hybrid DFT (HSE06) predicts that AlNiRh2(110) (Fm-3m) (8.3 Å thick) has a net magnetization of 0.51 μ_B/atom.
DFT (LDA) predicts that Sb substituting for Se in CdZn5SeTe5 (P3m1) (1 in 4) (remark: doubtful: the moment doesn't fit the electron count, so bands are partly filled on this k-mesh) has a M_tot per cell of 0.544 μB and a maximum local spin moment of 0.237 μB.
HISS gives InScYN3 (P4/nmm) a theoretical bandgap energy of 2.30 eV.
DFT (r2SCAN) gives a neutral titanium vacancy (site 1 of 2) in Ti3Nb2C5 (R-3m) (supercell size: 40 atoms) (remark: doubtful: the cell's symmetry or starting geometry may have kept it from a lower structure) an electronic DOS in a window of about ±0.4 eV centered on the Fermi energy of 0.260 states/eV per atom.
DFT-PBEsol gives Ni4PdPt3(110) (P4mm) (5.7 Å thick) an electron spin polarization in an energy window around EF of -49.87 % and a maximum local spin moment of 0.875 μB.
PBE0 gives a substitutional nitrogen impurity at the oxygen site (site 1 of 3) in ZnSiO3 (R3m) (N doping level: 16.7%) a theoretical largest gap near EF of 2.378 eV, a theoretical electronic gap between occupied and empty levels of 2.378 eV, a M_tot per cell of 1 μB and a maximum local spin moment of 0.581 μB.
hybrid DFT (HSE06) predicts that a neutral phosphorus antisite on the indium site (site 2 of 3) in ordered In0.5Al0.5P0.5Sb0.5 (Pmm2) (vs. pure elements, 24 atoms/cell) (remark: doubtful: it includes the strain energy of another functional's geometry) has an E_f of 2.35 eV.
r2SCAN+rVV10 gives a neutral selenium vacancy (site 6 of 7) in W3TaSe7Te (P3m1) (vs. pure elements, 48 atoms/cell) an E_f of 3.57 eV.
r2SCAN+rVV10 gives LaBaSi2(100) (Cmcm) (9.1 Å thick) a workfunction of 2.99 eV.
PET-MAD-S 1.6 (machine-learned potential) gives ordered PdBiTe0.75Se0.25 (R3) an incompressibility of 74 GPa.
r2SCAN+D3(BJ) predicts that a neutral titanium antisite on the molybdenum site in Mo2TiWS8 (Imm2) (supercell size: 24 atoms) has an electronic DOS in a window of about ±0.4 eV centered on the Fermi energy of 0.469 states/eV per atom.
DD-r2SCANH gives GeO2 (Pnma) a theoretical largest gap near EF of 6.253 eV and a theoretical electronic gap between occupied and empty levels of 6.253 eV. Measurements on GeO2 (amorphous) find an optical gap of 5.63 eV.
DFT-PBEsol gives RuSeTe (P21/c) a polycrystalline transverse sound velocity of 3.059 km s⁻¹ and a Debye temperature derived from elastic moduli of 371.6 K.
vdW-DF3-opt1 gives VZr2Ta3Hf3 (R3) an electronic DOS in a window of about ±0.4 eV centered on the Fermi energy of 1.299 states/eV per atom.
vdW-DF2 predicts that neutral interstitial copper in CuKS (P63/mmc) (supercell size: 24 atoms) (remark: doubtful: the moment doesn't fit the electron count, so bands are partly filled on this k-mesh) has a M_tot per cell of 0.875 μB and a maximum local spin moment of 0.150 μB.
DFT (r2SCAN) gives ordered Ga0.5Al0.5P0.5As0.5 (P3m1) a V/N of 21.6 Å³ per atom.
DFT (LDA) predicts that ordered CdSe0.8Te0.2(100) (I-4) (4.9 Å thick) (remark: doubtful: it includes the strain energy of another functional's geometry) has a surface formation energy of 0.54 J/m2.
r2SCAN+D3(BJ)-ATM predicts that an ultrathin sheet of GaIn5Se3S3 (Cm) (1L nanosheet) has a cleavage energy of 0.21 J/m2.
HSE06+D3 predicts that ordered MoSe1.75S0.25 (R3m) has an a of 6.496 Å, a c-axis length of 19.57 Å, a density of 6.745 g/cm3, an average distance from each atom to its closest neighbor of 2.463 Å and an average interlayer spacing of 6.525 Å.
vdW-DF3-opt2 predicts that La2Pd3Zn4Al (P-4m2) has an electronic DOS in a window of about ±0.4 eV centered on the Fermi energy of 0.565 states/eV per atom.
hybrid DFT (HSE06) gives an ultrathin sheet of GeSb2Te4 (R3m) (1L nanosheet) a theoretical bandgap energy of 0.61 eV.
DFT-PBEsol gives a substitutional zinc impurity at the aluminum site (site 3 of 3) in Al12Sr (C2/m) (substituted fraction x = 1/24) an electronic DOS in a window of about ±0.4 eV centered on the Fermi energy of 0.417 states/eV per atom.
DFT-PBEsol predicts that BaSc2HfO6 (Pmc21) has a theoretical largest gap near EF of 3.521 eV and a theoretical electronic gap between occupied and empty levels of 3.521 eV.
DFT (r2SCAN) gives a substitutional indium impurity at the niobium site in RhNb (P4/mmm) (In doping level: 25%) an electronic DOS in a window of about ±0.4 eV centered on the Fermi energy of 0.743 states/eV per atom.